Calculated properties

[rev-vdW-DF2] bare Al(111) substrate, ordered monolayer of the phosphonic acid C6H7O3P (R-PO(OH)2 → RPO3H* + ½ H2, R = phenyl), 4.15 × 10¹⁴ molecules/cm², 2 per cell (remark: not checked against measurements; a thicker slab binds a little more weakly): grafting energy per molecule from the vapour onto the ungrafted surface (favourable when negative) = -2.80 eV, energy change per unit area on reaction of the gas with the uncoated surface (negative if energy is released) = -11.6 eV/nm²